First-principles data

At the r2SCAN meta-GGA level, HfMnCoAl (P4/nmm) shows a calculated band gap Eg of 0.00 eV.